Calculated properties

At the r²SCAN level, MgMn2P2 (P-3m1) (remark: doubtful; without LO-TO splitting) shows a highest optical phonon frequency at Γ of 361 cm^-1.

At the PBEsol level, tetragonal CaLa2Cd3 (P4/mmm) (remark: without LO-TO splitting) shows a highest optical phonon frequency at Γ of 155 cm^-1.

According to rVV10, 1T-HfSe2 (P-3m1) (-2.4% biaxial strain in the (0001) plane) (remark: without LO-TO splitting) has a highest optical phonon frequency at Γ of 218 cm^-1.

At the HSE06 level, tetragonal HfZrZnIn (I4/mmm) (at p = 15 GPa) (remark: without LO-TO splitting) shows a highest optical phonon frequency at Γ of 244 cm^-1.

At the HSE03 level, tetragonal LaIr2B2N (I4/mmm) (ε_[001] = +1.6%, uniaxial) (remark: without LO-TO splitting) shows a highest optical phonon frequency at Γ of 1045 cm^-1.

At the r2SCAN+D3(BJ) level, orthorhombic H2HgNCl (Pmma) (ε_[010] = +0.5%, uniaxial) (remark: without LO-TO splitting) shows a highest optical phonon frequency at Γ of 3366 cm^-1.

At the PBEsol level, orthorhombic In5Zn (Cmmm) (remark: without LO-TO splitting) shows a highest optical phonon frequency at Γ of 124 cm^-1.

According to PET-OMAD-S (machine-learned potential), La2Ge2S (R-3m) (remark: without LO-TO splitting) has a highest optical phonon frequency at Γ of 213 cm^-1.

At the r²SCAN level, tetragonal V3Cu2 (I4/mmm) (at p = 9 GPa) (remark: without LO-TO splitting) shows a highest optical phonon frequency at Γ of 336 cm^-1.

According to HSE03, rhombohedral Sc2Co3Ga (R-3m) (at p = 5 GPa) (remark: without LO-TO splitting) has a highest optical phonon frequency at Γ of 382 cm^-1.

At the MACE-MPA-0 (machine-learned potential) level, tetragonal LuScSi (I4/mmm) (remark: without LO-TO splitting) shows a highest optical phonon frequency at Γ of 264 cm^-1.

According to HSE06, rhombohedral RbAu3Si (R3m) ((11-20)-plane biaxial strain: +1%) (remark: without LO-TO splitting) has a highest optical phonon frequency at Γ of 299 cm^-1.

At the rVV10 level, triclinic SbPO2F6 (P-1) (remark: without LO-TO splitting) shows a highest optical phonon frequency at Γ of 1136 cm^-1.

At the r²SCAN level, monoclinic Rb2AcYS4 (P2/m) (remark: without LO-TO splitting) shows a highest optical phonon frequency at Γ of 265 cm^-1.

At the MACE-MPA-0 (machine-learned potential) level, HgZn3S4 (Cm) (at 1.5 GPa) (remark: without LO-TO splitting) shows a highest optical phonon frequency at Γ of 316 cm^-1.

According to r²SCAN, K4CaSnSe2Te2 (Pm) (remark: without LO-TO splitting) has a highest optical phonon frequency at Γ of 258 cm^-1.